Computed values

[r2SCAN+rVV10] YB₃O₆ (space group #122): magnetic moment per atom = 0.00 μ_B/atom
[r2SCAN+rVV10] Cu₄BiO₄ (space group #129): magnetic moment per atom = 0.00 μ_B/atom